Relaxed structures from a DFT study of interstitial K in MgZn7Se8 (F-43m)

They can include metastable forms and reference structures, such as a clean host or a free molecule. Learned potentials proposed many of the starting structures, and made any amorphous part.

A periodic cell (KMg4Se32Zn28, charge +1), relaxed in r2SCAN:
65
Lattice="0 11.4043 0 -11.4043 0 0 0 0 11.4043" pbc="T T T"
Zn -2.854 8.55 0.002
Se -4.173 1.33 1.32
Se -10.073 7.23 1.322
Se -7.163 4.238 1.375
Se -1.426 4.277 1.409
Se -1.454 9.95 1.436
Se -7.126 9.976 1.41
Se -9.946 1.456 1.454
Se -4.239 7.164 1.458
Zn -5.545 2.679 2.679
Zn -8.737 5.839 2.673
Zn -0.038 2.82 2.821
Zn -2.824 5.721 2.829
Zn -5.683 8.577 2.831
Zn -8.581 11.365 2.821
Zn -0.04 8.589 2.865
Zn -2.815 11.363 2.864
Se -7.166 1.376 4.227
Se -10.027 4.231 4.229
Se -1.453 7.167 4.239
Se -4.235 9.948 4.239
Se -1.428 1.413 4.272
K -7.109 4.294 4.296
Se -4.19 4.277 4.272
Se -7.13 7.213 4.273
Se -9.99 9.976 4.272
Zn -2.822 2.831 5.721
Mg -0.014 5.724 5.715
Zn -8.573 8.582 5.723
Zn -2.81 8.592 5.673
Mg -5.678 11.387 5.717
Zn -0.04 11.363 5.68
Zn -8.73 2.658 5.843
Zn -5.534 5.887 5.893
Se -1.426 9.978 7.138
Se -10.084 1.321 7.231
Se -4.241 1.463 7.161
Se -1.45 4.248 7.16
Se -7.128 4.276 7.21
Se -9.942 7.163 7.161
Se -4.161 7.243 7.232
Se -7.156 9.954 7.162
Zn -2.858 0.002 8.547
Zn -11.402 8.546 8.547
Zn -5.682 2.83 8.583
Zn -0.042 2.872 8.589
Zn -8.574 5.72 8.582
Zn -2.811 5.678 8.59
Zn -5.725 8.594 8.591
Zn -8.534 11.361 8.59
Se -1.46 1.442 9.941
Se -4.234 4.245 9.947
Se -7.159 7.169 9.945
Se -9.962 9.942 9.943
Se -7.128 1.415 9.973
Se -9.989 4.276 9.975
Se -1.425 7.142 9.974
Se -4.262 9.98 9.975
Mg -11.398 0.005 11.401
Zn -8.578 2.824 11.371
Zn -2.814 2.87 11.362
Mg -5.68 5.725 11.381
Zn -0.037 5.684 11.365
Zn -8.533 8.588 11.363
Zn -5.722 11.366 11.365

A periodic cell (KMg4Se32Zn28, charge +1), relaxed in r2SCAN with forces of up to 0.13 eV/Å left:
65
Lattice="0 11.4043 0 -11.4043 0 0 0 0 11.4043" pbc="T T T"
Mg -5.721 5.731 0.015
Zn -8.517 8.512 0.002
Se -4.365 1.429 1.421
K -1.426 1.429 1.428
Se -1.431 4.368 1.428
Se -9.964 7.131 1.416
Se -1.447 9.876 1.445
Se -7.132 9.964 1.419
Se -9.877 1.461 1.46
Se -7.161 4.253 1.452
Se -4.249 7.172 1.457
Zn -8.515 5.741 2.82
Zn -5.748 8.511 2.828
Zn -5.742 2.875 2.875
Zn -2.88 5.738 2.875
Zn -11.377 8.522 2.869
Zn -8.531 11.373 2.869
Zn -11.251 3.016 3.048
Zn -3.025 11.218 3.001
Se -7.169 1.459 4.246
Se -1.461 7.169 4.246
Se -9.832 4.345 4.336
Se -4.273 4.273 4.272
Se -7.126 7.121 4.282
Se -4.341 9.835 4.339
Se -9.978 9.977 4.278
Se -1.426 1.429 4.364
Mg -5.723 0.028 5.723
Zn -8.518 2.828 5.744
Zn -2.876 2.876 5.742
Zn -5.698 5.688 5.694
Mg -0.016 5.733 5.722
Zn -8.554 8.55 5.696
Zn -2.829 8.512 5.745
Zn -11.382 11.377 5.737
Se -9.964 1.42 7.129
Se -7.124 4.282 7.123
Se -4.284 7.121 7.12
Se -7.147 9.932 7.143
Se -1.421 9.964 7.131
Se -4.248 1.461 7.17
Se -1.454 4.254 7.161
Se -9.926 7.15 7.152
Zn -8.513 0.003 8.511
Zn -5.746 2.827 8.52
Zn -11.379 2.87 8.525
Zn -2.825 5.742 8.512
Zn -5.7 8.549 8.548
Zn -0.006 8.511 8.516
Zn -2.872 11.373 8.529
Zn -8.555 5.69 8.555
Se -4.334 4.341 9.834
Se -9.838 9.842 9.835
Se -1.455 1.457 9.874
Se -7.151 7.15 9.925
Se -7.132 1.42 9.963
Se -9.978 4.278 9.977
Se -1.418 7.129 9.962
Se -4.28 9.975 9.975
Zn -3.023 3.016 11.236
Mg -11.227 11.246 11.234
Zn -8.528 2.869 11.379
Zn -11.384 5.728 11.384
Zn -2.868 8.523 11.374
Zn -5.739 11.377 11.38

A periodic cell (KMg4Se32Zn28, charge +1), relaxed in r2SCAN:
65
Lattice="0 11.4043 0 -11.4043 0 0 0 0 11.4043" pbc="T T T"
Se -10.064 1.562 1.339
Se -4.153 7.06 1.332
Se -7.16 9.966 1.317
Se -4.303 1.422 1.398
Se -7.183 4.234 1.433
Se -1.458 4.275 1.393
Se -10.008 7.115 1.397
Se -1.484 9.946 1.434
Zn -5.563 8.377 2.641
Zn -8.784 0.165 2.699
Zn -2.864 0.014 2.814
Zn -5.716 2.856 2.813
Zn -0.074 2.884 2.846
Zn -8.608 5.659 2.806
Zn -0.058 8.52 2.807
Zn -2.841 5.659 2.858
Se -7.191 1.508 4.228
Se -9.974 4.224 4.218
Se -7.154 7.028 4.249
Se -1.49 7.152 4.223
Se -4.214 9.936 4.218
Se -1.458 1.433 4.253
Se -4.292 4.262 4.252
Se -10.098 9.968 4.256
K -7.165 9.96 4.25
Zn -0.055 0.022 5.697
Zn -8.593 2.87 5.711
Zn -2.836 2.886 5.672
Zn -5.711 5.658 5.696
Mg -0.046 5.67 5.651
Zn -2.866 8.523 5.7
Mg -5.555 0.16 5.846
Zn -8.72 8.354 5.875
Se -10.003 1.423 7.106
Se -7.151 4.272 7.122
Se -1.471 4.25 7.148
Se -4.304 7.112 7.1
Se -1.456 9.976 7.107
Se -4.154 1.557 7.248
Se -7.172 9.936 7.199
Se -10.076 7.056 7.254
Zn -8.591 0.015 8.547
Zn -0.028 2.842 8.528
Zn -2.88 5.696 8.524
Zn -5.733 2.884 8.571
Zn -8.563 5.653 8.582
Zn -5.699 8.518 8.558
Zn -0.073 8.579 8.576
Zn -2.832 11.382 8.58
Se -7.146 1.431 9.948
Se -1.473 1.467 9.934
Se -4.252 4.248 9.928
Se -7.184 7.146 9.918
Se -9.968 9.939 9.913
Se -10.013 4.264 9.962
Se -1.454 7.115 9.953
Se -4.293 9.975 9.956
Zn -8.546 2.881 11.346
Zn -2.829 8.579 11.343
Zn -5.719 0.01 11.362
Zn -2.883 2.842 11.382
Mg -5.744 5.669 11.356
Zn -0.033 5.695 11.38
Zn -8.601 8.516 11.351
Mg -0.043 11.376 11.354

A periodic cell (KMg4Se32Zn28, charge +1), relaxed in r2SCAN:
65
Lattice="0 11.4043 0 -11.4043 0 0 0 0 11.4043" pbc="T T T"
Zn -8.524 2.843 0.032
Mg -5.719 5.67 0.009
Zn -2.814 8.523 0.001
Mg -11.394 11.386 0.007
Se -1.271 4.128 1.291
Se -4.246 1.347 1.389
Se -9.962 7.09 1.436
Se -4.204 7.112 1.424
Se -7.18 10.021 1.355
Se -9.901 1.415 1.451
Se -7.144 4.222 1.504
Se -1.432 9.906 1.458
Zn -2.673 5.375 2.696
Zn -5.751 8.682 2.678
Zn -5.667 2.751 2.808
Zn -11.374 8.527 2.842
Zn -2.815 11.371 2.835
Zn -11.359 2.749 2.861
Zn -8.587 5.634 2.88
Zn -8.555 11.392 2.885
Se -7.146 1.43 4.243
Se -4.14 4.021 4.155
Se -1.404 7.115 4.221
Se -4.225 9.932 4.243
Se -1.371 1.342 4.27
Se -9.97 4.199 4.259
Se -7.282 7.211 4.316
Se -10.001 9.985 4.279
K -4.372 6.841 4.39
Zn -11.366 0.005 5.723
Zn -2.795 2.749 5.679
Zn -8.574 2.801 5.667
Mg -11.398 5.67 5.736
Mg -5.699 11.388 5.715
Zn -8.664 8.636 5.782
Zn -2.666 8.686 5.773
Zn -6.304 6.122 6.327
Se -9.968 1.427 7.14
Se -4.228 1.429 7.163
Se -7.218 4.178 7.239
Se -1.493 4.224 7.155
Se -9.95 7.133 7.204
Se -7.177 9.962 7.19
Se -1.348 10.019 7.211
Se -4.296 7.218 7.301
Zn -0.026 2.845 8.533
Zn -8.567 0.013 8.584
Zn -5.646 2.8 8.592
Zn -2.865 5.64 8.596
Zn -8.62 5.666 8.649
Zn -11.382 8.518 8.609
Zn -2.874 11.4 8.584
Zn -5.756 8.649 8.673
Se -1.433 1.417 9.921
Se -7.121 1.423 9.985
Se -9.99 4.219 10
Se -4.24 4.204 9.984
Se -7.176 7.143 9.966
Se -1.419 7.093 9.976
Se -9.935 9.932 9.957
Se -4.248 9.975 10.022
Zn -5.682 0.005 11.371
Zn -2.84 2.758 11.372
Zn -11.358 5.706 11.371
Zn -8.59 8.517 11.403

A periodic cell (KMg8Se64Zn56, charge +1), relaxed in r2SCAN:
129
Lattice="-11.4043 0 11.4043 0 11.4043 11.4043 -11.4043 11.4043 0" pbc="T T T"
Mg -5.703 5.698 0.006
Zn -0.04 2.823 2.82
Zn -5.703 8.548 2.849
Zn -8.579 11.368 2.823
Zn -5.704 2.853 2.851
Zn -8.552 5.702 2.85
Zn -2.857 5.702 2.85
Se -4.275 4.274 4.274
Se -7.128 7.128 4.274
Se -9.983 9.965 4.27
Se -12.843 12.822 4.27
Mg -5.703 0.005 5.7
Zn -8.552 2.853 5.698
Zn -2.858 2.852 5.699
Mg -11.397 5.699 5.699
Zn -5.704 5.702 5.699
Mg -0.027 5.719 5.723
Zn -8.553 8.548 5.7
Zn -14.212 8.596 5.667
Zn -2.851 8.551 5.709
Zn -11.441 11.368 5.666
Mg -5.68 11.372 5.722
Zn -8.731 14.07 5.851
Se -7.129 4.274 7.127
Se -4.277 7.125 7.126
Se -12.827 9.98 7.137
Se -9.943 7.157 7.156
Se -7.16 9.935 7.162
Se -10.078 12.726 7.228
Se -15.651 12.864 7.156
Se -12.872 15.646 7.162
Zn -5.703 2.853 8.544
Zn -8.552 5.703 8.546
Zn -11.394 8.548 8.544
Zn -14.262 11.416 8.545
Zn -14.213 5.667 8.595
Zn -2.852 5.711 8.55
Zn -17.14 8.597 8.597
Zn -5.694 8.552 8.551
Zn -0.004 8.556 8.553
Zn -8.516 11.369 8.59
Zn -2.848 11.401 8.554
Zn -5.679 14.236 8.584
Zn -11.44 14.292 8.589
Zn -8.573 17.13 8.585
Se -7.159 7.161 9.938
Se -9.953 9.946 9.944
Se -12.859 12.854 9.945
Se -15.645 15.646 9.935
Se -9.985 4.271 9.964
Se -12.829 7.138 9.978
Se -15.67 9.98 9.98
Se -4.275 9.976 9.976
Se -18.536 12.822 9.964
Se -7.123 12.826 9.988
Se -9.98 15.683 9.988
Se -12.83 18.531 9.976
Zn -8.582 2.823 11.364
Zn -11.444 5.667 11.364
Mg -5.68 5.72 11.374
Zn -14.263 8.548 11.414
Zn -8.518 8.592 11.366
Zn -2.85 8.555 11.399
Zn -17.142 11.368 11.366
Mg -11.397 11.409 11.41
Zn -5.692 11.404 11.404
Mg -0.007 11.393 11.395
Zn -2.854 14.242 11.4
Zn -14.216 14.29 11.366
Zn -8.552 14.258 11.411
Zn -11.404 17.117 11.404
Zn -8.565 19.954 11.4
Se -10.08 7.227 12.727
Se -15.579 12.728 12.73
Se -12.844 4.27 12.822
Se -18.538 9.964 12.823
Se -7.125 9.987 12.827
Se -4.277 12.829 12.83
Se -18.571 15.638 12.783
Se -12.82 15.682 12.827
Se -9.977 18.529 12.83
Se -15.651 7.157 12.864
Se -12.863 9.945 12.855
Se -21.356 12.855 12.856
Se -9.943 12.865 12.864
Se -7.162 15.646 12.863
Se -15.646 18.565 12.862
Se -12.866 21.345 12.859
Zn -8.735 5.852 14.075
Zn -16.942 14.084 14.078
Zn -5.678 8.588 14.232
Zn -2.854 11.402 14.241
Zn -14.222 17.131 14.233
Zn -11.406 19.955 14.242
Zn -11.442 8.593 14.291
Zn -14.217 11.369 14.291
Zn -8.551 11.414 14.256
Zn -11.396 14.258 14.255
Se -12.869 7.16 15.649
Se -15.644 9.934 15.647
Se -18.567 12.785 15.642
Se -7.159 12.862 15.647
Se -21.427 15.636 15.64
Se -9.943 15.646 15.646
Se -12.851 18.567 15.647
Se -15.643 21.359 15.646
Se -9.982 9.989 15.683
Se -12.818 12.826 15.684
K -18.508 15.704 15.702
Se -15.594 15.68 15.682
Se -18.532 18.619 15.682
Zn -8.576 8.589 17.129
Zn -11.404 11.406 17.117
Zn -14.223 14.234 17.129
Zn -16.929 17.302 17.3
Se -12.831 9.975 18.532
Se -9.976 12.83 18.53
Se -15.647 12.862 18.565
Se -12.852 15.646 18.569
Se -18.532 15.679 18.614
Se -21.349 18.564 18.565
Se -15.563 18.646 18.649
Se -18.565 21.359 18.569
Zn -8.565 11.403 19.953
Zn -11.406 14.243 19.954
Se -12.863 12.858 21.347
Se -21.351 21.346 21.345
Se -15.643 15.645 21.36
Se -18.564 18.567 21.361

A periodic cell (KMg4Se32Zn28, charge +1), relaxed in HSE06:
65
Lattice="0 11.4043 0 -11.4043 0 0 0 0 11.4043" pbc="T T T"
Zn -2.856 8.547 0.003
Se -4.174 1.327 1.32
Se -10.077 7.229 1.319
Se -7.159 4.243 1.385
Se -1.425 4.276 1.413
Se -1.453 9.949 1.436
Se -7.126 9.977 1.414
Se -9.947 1.455 1.452
Se -4.245 7.158 1.46
Zn -5.544 2.672 2.672
Zn -8.742 5.844 2.667
Zn -0.035 2.823 2.824
Zn -2.828 5.715 2.833
Zn -5.688 8.574 2.835
Zn -8.578 11.369 2.825
Zn -0.036 8.589 2.867
Zn -2.814 11.366 2.865
Se -7.16 1.385 4.234
Se -10.017 4.238 4.235
Se -1.451 7.163 4.24
Se -4.239 9.952 4.24
Se -1.427 1.416 4.273
K -7.11 4.293 4.293
Se -4.206 4.277 4.273
Se -7.129 7.197 4.273
Se -9.986 9.978 4.274
Zn -2.825 2.835 5.716
Mg -0.013 5.723 5.714
Zn -8.569 8.579 5.717
Zn -2.811 8.592 5.673
Mg -5.679 11.388 5.716
Zn -0.04 11.364 5.68
Zn -8.735 2.657 5.847
Zn -5.532 5.887 5.898
Se -1.425 9.978 7.136
Se -10.082 1.321 7.227
Se -4.245 1.465 7.154
Se -1.448 4.248 7.157
Se -7.128 4.275 7.198
Se -9.94 7.158 7.154
Se -4.162 7.242 7.234
Se -7.156 9.955 7.158
Zn -2.859 0.002 8.545
Zn -11.402 8.544 8.546
Zn -5.686 2.832 8.58
Zn -0.037 2.873 8.587
Zn -8.572 5.716 8.58
Zn -2.81 5.678 8.589
Zn -5.725 8.595 8.591
Zn -8.532 11.365 8.588
Se -1.457 1.444 9.942
Se -4.239 4.247 9.947
Se -7.156 7.164 9.946
Se -9.96 9.945 9.943
Se -7.128 1.418 9.975
Se -9.986 4.275 9.976
Se -1.424 7.14 9.976
Se -4.264 9.981 9.977
Mg -11.399 0.005 11.399
Zn -8.574 2.828 11.374
Zn -2.815 2.871 11.366
Mg -5.681 5.723 11.382
Zn -0.038 5.681 11.365
Zn -8.531 8.587 11.366
Zn -5.723 11.367 11.366

A periodic cell (KMg4Se32Zn28, net moment 1 μB), relaxed in HSE06:
65
Lattice="0 11.4043 0 -11.4043 0 0 0 0 11.4043" pbc="T T T"
Zn -2.857 8.546 0.002
Se -4.16 1.299 1.306
Se -10.104 7.243 1.306
Se -7.165 4.237 1.386
Se -1.427 4.275 1.412
Se -1.456 9.947 1.434
Se -7.128 9.975 1.413
Se -9.95 1.452 1.45
Se -4.247 7.157 1.462
Zn -8.737 5.869 2.647
Zn -5.523 2.674 2.65
Zn -0.036 2.825 2.828
Zn -2.832 5.708 2.84
Zn -5.696 8.57 2.841
Zn -8.577 11.368 2.828
Zn -0.038 8.593 2.865
Zn -2.81 11.364 2.864
Se -7.163 1.39 4.23
Se -10.013 4.237 4.231
Se -1.452 7.165 4.242
Se -4.238 9.95 4.242
Se -1.427 1.414 4.274
K -7.107 4.297 4.292
Se -4.208 4.275 4.278
Se -7.132 7.195 4.277
Se -9.989 9.977 4.275
Zn -2.825 2.84 5.711
Mg -0.01 5.718 5.711
Zn -8.564 8.579 5.712
Zn -2.814 8.589 5.682
Mg -5.684 11.391 5.712
Zn -0.038 11.366 5.678
Zn -8.741 2.654 5.859
Zn -5.507 5.907 5.899
Se -1.423 9.98 7.137
Se -10.092 1.311 7.237
Se -4.245 1.463 7.155
Se -1.449 4.249 7.158
Se -7.126 4.277 7.195
Se -9.941 7.159 7.155
Se -7.155 9.954 7.158
Se -4.145 7.258 7.263
Zn -0.001 8.543 8.547
Zn -2.86 11.403 8.547
Zn -5.692 2.836 8.579
Zn -0.034 2.875 8.583
Zn -8.569 5.71 8.578
Zn -2.805 5.68 8.591
Zn -5.722 8.6 8.592
Zn -8.529 11.369 8.584
Se -1.456 1.445 9.939
Se -4.237 4.246 9.949
Se -7.158 7.166 9.948
Se -9.959 9.946 9.94
Se -7.128 1.415 9.976
Se -9.988 4.276 9.976
Se -1.425 7.142 9.978
Se -4.262 9.979 9.979
Mg -11.402 0.001 11.398
Zn -8.573 2.83 11.371
Zn -2.819 2.865 11.37
Mg -5.688 5.716 11.388
Zn -0.041 5.682 11.362
Zn -8.538 8.584 11.371
Zn -5.722 11.363 11.363

A periodic cell (KMg4Se32Zn28, charge +1), relaxed in DD-RSH-CAM:
65
Lattice="0 11.4043 0 -11.4043 0 0 0 0 11.4043" pbc="T T T"
Zn -2.855 8.549 0.003
Se -4.174 1.328 1.321
Se -10.075 7.229 1.321
Se -9.953 1.449 1.446
Se -7.152 4.25 1.38
Se -1.426 4.276 1.414
Se -7.126 9.976 1.415
Se -1.446 9.957 1.429
Se -4.25 7.153 1.452
Zn -5.545 2.678 2.678
Zn -8.734 5.845 2.673
Zn -0.034 2.823 2.824
Zn -2.828 5.717 2.833
Zn -5.686 8.574 2.834
Zn -8.578 11.37 2.825
Zn -0.037 8.589 2.865
Zn -2.814 11.365 2.865
Se -7.154 1.381 4.24
Se -10.021 4.244 4.241
Se -1.446 7.157 4.247
Se -4.245 9.956 4.247
Se -1.427 1.416 4.274
K -7.115 4.288 4.288
Se -4.207 4.277 4.275
Se -7.13 7.196 4.274
Se -9.987 9.977 4.274
Zn -2.824 2.834 5.718
Mg -0.013 5.724 5.714
Zn -8.57 8.58 5.719
Zn -2.812 8.591 5.675
Mg -5.678 11.388 5.715
Zn -0.04 11.364 5.681
Zn -8.729 2.664 5.848
Zn -5.538 5.879 5.888
Se -4.25 1.457 7.15
Se -9.947 7.153 7.15
Se -1.426 9.977 7.138
Se -10.082 1.322 7.229
Se -7.129 4.274 7.195
Se -1.443 4.256 7.15
Se -4.166 7.238 7.231
Se -7.147 9.961 7.151
Zn -2.858 0.002 8.546
Zn -11.402 8.545 8.546
Zn -5.685 2.832 8.579
Zn -0.038 2.873 8.586
Zn -8.573 5.717 8.579
Zn -2.811 5.679 8.588
Zn -5.723 8.594 8.589
Zn -8.532 11.364 8.587
Se -1.451 1.437 9.948
Se -9.967 9.95 9.949
Se -7.128 1.418 9.975
Se -9.986 4.276 9.977
Se -4.245 4.253 9.953
Se -1.425 7.14 9.976
Se -7.151 7.158 9.951
Se -4.263 9.98 9.977
Mg -11.398 0.005 11.398
Zn -8.574 2.828 11.375
Zn -2.815 2.87 11.364
Mg -5.68 5.724 11.38
Zn -0.038 5.683 11.366
Zn -8.532 8.587 11.365
Zn -5.722 11.367 11.367

A periodic cell (KMg4Se32Zn28, net moment 1 μB), relaxed in DD-RSH-CAM:
65
Lattice="0 11.4043 0 -11.4043 0 0 0 0 11.4043" pbc="T T T"
Zn -2.856 8.547 0.002
Se -4.159 1.298 1.307
Se -10.105 7.244 1.307
Se -9.957 1.445 1.444
Se -7.158 4.244 1.379
Se -1.428 4.274 1.413
Se -7.129 9.974 1.414
Se -1.449 9.954 1.428
Se -4.252 7.152 1.454
Zn -5.522 2.68 2.653
Zn -8.73 5.871 2.651
Zn -0.034 2.825 2.828
Zn -2.832 5.71 2.839
Zn -5.694 8.57 2.839
Zn -8.576 11.37 2.828
Zn -0.04 8.593 2.865
Zn -2.811 11.363 2.865
Se -7.156 1.385 4.237
Se -10.018 4.244 4.237
Se -1.447 7.159 4.25
Se -4.244 9.954 4.25
Se -1.428 1.414 4.274
K -7.112 4.292 4.286
Se -4.206 4.274 4.279
Se -7.132 7.197 4.278
Se -9.988 9.977 4.274
Zn -2.825 2.837 5.715
Mg -0.01 5.718 5.71
Zn -8.567 8.579 5.715
Zn -2.815 8.588 5.684
Mg -5.684 11.392 5.711
Zn -0.037 11.367 5.678
Zn -8.736 2.66 5.86
Zn -5.512 5.9 5.89
Se -1.423 9.98 7.137
Se -10.093 1.311 7.238
Se -4.25 1.454 7.151
Se -7.127 4.276 7.194
Se -1.443 4.256 7.151
Se -9.949 7.153 7.151
Se -7.147 9.96 7.151
Se -4.149 7.254 7.261
Zn -0.001 8.544 8.548
Zn -2.859 11.403 8.548
Zn -5.691 2.835 8.577
Zn -0.034 2.876 8.582
Zn -8.569 5.712 8.577
Zn -2.806 5.68 8.59
Zn -5.723 8.598 8.591
Zn -8.529 11.368 8.582
Se -1.449 1.439 9.945
Se -9.964 9.953 9.945
Se -7.128 1.415 9.976
Se -9.988 4.276 9.977
Se -4.244 4.252 9.955
Se -1.426 7.141 9.978
Se -7.152 7.159 9.954
Se -4.262 9.979 9.979
Mg -11.402 0.001 11.397
Zn -8.573 2.829 11.374
Zn -2.819 2.863 11.37
Mg -5.687 5.717 11.387
Zn -0.041 5.682 11.364
Zn -8.539 8.583 11.37
Zn -5.723 11.363 11.365
